Simulation summary

Crystal  Symmetry  Case  Theory  Core-centre distance of the minimum-energy site, charge +1 [angstrom]  Excess Voronoi cell volume in the defect-free core at its preferred segregation site (charge state +1) [%]
AlN  P6_3mc  N vacancy at the pure-edge threading dislocation with b = a, Burgers vector 1/3⟨11-20⟩, line along [0001], glide plane (1-100), core structure: 4 ring, one defect per 10.0 Å of line  DFT (r2SCAN)  1.8  -3.2